First-principles data

We ran HSE06 on Mg-site Pt in MgZnO₂ [Pmc2₁, orthorhombic] (atomically ordered alloy) and found that its shortest Pt–O bond length, q = +2 is 1.99 Å, its Pt displacement from the ideal lattice site, charge state +2 is 0.35 Å, its shortest Pt–O bond length, q = +1 is 2.06 Å, its Pt displacement from the ideal lattice site, charge state +1 is 0.04 Å, its shortest Pt–O bond length, q = 0 is 2.03 Å and its Pt displacement from the ideal lattice site, charge state 0 is 0.42 Å.

We ran RPBE//r2SCAN+rVV10 on the ligand transfer F* + Ga(CH3)3 → CH3* + GaF(CH3)2, which hands CH3 to a top Si atom (originally bonded to 3 O and 1 F) on amorphous SiO2 with 4.1 F per nm² (1.45 nm² cell) (remark: r2SCAN+rVV10 missed its lab check on barriers; one patch of a glass that a learned potential made; the surface is metastable, as it has a lower form) and found that its activation barrier relative to the adsorbed state is 1.35 eV, its ΔETS (relative to the separated reactants) is 1.66 eV, its transition-state energy relative to the adsorbed products is 1.51 eV and its largest cumulative energy rise from any state to a later one on the reaction and desorption pathway is 1.66 eV.

When the reaction As-Se + HCl → As-Cl + H-Se of one molecule with one As-Se bond in amorphous As2Se3 (mean over 3 typical bonds) is calculated with r2SCAN on r2SCAN+rVV10 geometries (remark: barely checked against measurements; a learned potential made the glass; probably about 0.2 eV too low, to judge by coupled cluster on molecules; many such bonds gave no path; at some sites it includes a lasting rearrangement of the glass; at some sites a higher saddle may lie on the way), the transition state energy ETS (referenced to the free gas and pristine glass) is 1.31 eV.

We ran HSE06 on r2SCAN geometries on an O atom (neighbours Ga at 1.81 Å (which has 4 O), Zn at 1.90 Å (4 O), Zn at 1.93 Å (4 O); 3.19 Å from the defect) at an O vacancy holding one H (charge 0; as H on metal; the missing O was bonded to 2 Ga and 1 Zn; nearest metals Ga at 1.7 Å, Ga at 2.0 Å, Zn at 2.1 Å, Zn at 2.5 Å and Zn at 3.4 Å) in amorphous Ga-Zn mixed oxide with a molar Ga-to-Zn ratio of 1:2 (remark: not checked against measurements; a learned potential made the glass; this form is never the stable one in HSE06) and found that its ¹⁷O isotropic hfcc is -70.9 MHz, its ¹⁷O hyperfine coupling Axx (smallest-magnitude principal value) is -61.8 MHz, its ¹⁷O hyperfine principal value (intermediate in magnitude) is -62.0 MHz and its principal ¹⁷O hyperfine coupling constant of largest magnitude is -88.8 MHz.

We ran PBE0-D3(BJ)//ωB97X-D3(BJ) on the reactant complex of the gas-phase protolysis TaBr5 + PH3 → Ta(PH2)Br4 + HBr (singlet) (remark: not checked against measurements) and found that its enthalpy relative to the separated reactants at 298 K is -74.7 kJ/mol.

When a Si dangling bond (backed by three O) (charge +1; 1.0 Å into the amorphous SiO2 from the interface; nearest its centre are Si at 0.0 Å, O at 1.6 Å and O at 1.6 Å) in a stack of SiO2 on Si(111) (model 2) is calculated with PBEsol on HSE06 geometries (remark: atoms' shifts narrowly missed their lab check; one small model of the interface), the change in initial-state Si 2p binding energy caused by the defect at one atom 3.1 Å from its centre is 0.75 eV, the change in initial-state Si 2p binding energy caused by the defect at one atom 3.2 Å from its centre is 0.67 eV, the change in initial-state Si 2p binding energy caused by the defect at one atom 3.3 Å from its centre is 1.29 eV, the defect-induced ΔEB(O 1s) (initial state, one atom 3.3 Å from the defect center, lower of 2 distinct values there) is 0.68 eV, the change in O 1s binding energy on introducing the defect (initial-state model, single atom, higher in value of 2 kinds of site 3.3 Å from the defect centre) is 0.74 eV and the defect-induced ΔEB(O 1s) (initial state, one atom 3.4 Å from the defect center, lower of 2 distinct values there) is 0.34 eV.

We ran DD-RSH-CAM on Ge-site Sc in tetragonal germanium oxide (remark: a charge may not be stable; this method missed its lab check on levels) and found that its ZPL of the conduction-band-to-defect transition (initial charge state 0) is 3.77 eV, its Franck–Condon relaxation energy on electron trapping by the 0 charge state is 1.54 eV, its avg. phonon energy (e⁻ capture at q = 0) is 62 meV, its lower bound on the HR factor for electron capture at charge 0 is 25.0, its classical electron capture barrier for charge state 0 is 0.81 eV and its photoluminescence peak energy for radiative recombination of a conduction-band electron with the defect in charge state 0 is 2.23 eV.

We ran HSE06 on Sr on Hf's site next to interstitial Cu in monoclinic HfO2 [P21/c] (charge +2, spin 1/2, about C1 symmetry, nucleus: Hf with 7 O at 2.01 to 2.45 Å, 2.04 Å from the atom with the most spin) and found that its ∫(ρ↑ − ρ↓) dV over the atom's Voronoi cell is -0.015 electrons, its s contribution to the site's PAW-sphere spin magnetisation is -0.001 electrons, its p-orbital spin population in the atom's PAW sphere is -0.001 electrons and its Nd↑ − Nd↓ in the atom's PAW sphere is -0.014 electrons.

When an O atom (bonded to 4 Zn; 2.45 Å from the defect) at interstitial H (charge -1; as a hydroxyl; nearest metals Zn at 2.3 Å, Zn at 2.3 Å, Ga at 2.4 Å, Zn at 2.4 Å and Zn at 2.6 Å) in amorphous Ga-Zn mixed oxide with a molar Ga-to-Zn ratio of 1:5 is calculated with r2SCAN (remark: such values missed their lab check; a learned potential made the glass; it may ionize in a larger cell; metals trap two of the electrons, and in HSE06 such forms are almost never as stable as charge +1), the electric quadrupole coupling constant C_Q of the O-17 nucleus is -1.86 MHz and the EFG asymmetry parameter η is 0.84.

When the nitrogen dangling bond with two N–Si back bonds near the interface between SiO₂ and Si₃N₄ (6.6 Å into the amorphous Si3N4 from interface 2, total charge 0, reaction: N-H → bare N + H on a nearby anion) is calculated with r2SCAN (remark: one path at one site in one model; only H's modes are counted; not checked against measurements), the ZPE correction to the forward barrier (H) is -0.123 eV, the ΔZPE of the forward barrier for D is -0.087 eV, the zero-point contribution to the barrier of the back reaction with hydrogen is -0.137 eV, the change in reverse barrier height due to zero-point energy, D case is -0.097 eV, the zero-point energy correction to the reaction energy, with hydrogen is 0.014 eV and the reaction ZPE change, products minus reactants, with D is 0.010 eV.

When Be on B's site next to C on N's site in BN [F-43m] (charge -1, spin 1/2, about C3v symmetry, nucleus: C with 3 B at 1.55 Å and 1 Be at 1.82 Å, part of the defect and with the most spin) is calculated with r2SCAN on HSE06 geometries, the ∫(ρ↑ − ρ↓) dV over the atom's Voronoi cell is 0.557 electrons.

We ran r2SCAN on a pair made of a vacancy on the O sublattice and La-site Si in hexagonal lanthanum(III) oxide [P3̄m1, trigonal] (charge +3, at a 4-fold site of O, 6-fold site of O and a 4-fold site of O, C1 symmetry, local vibrational mode: the 4th highest of 4) (remark: its lab check passed, but had no case like this) and found that its harmonic vibrational wavenumber is 766 cm⁻¹ and its harmonic LVM frequency ω with ³⁰Si instead of ²⁸Si as the defect Si atom is 758 cm⁻¹.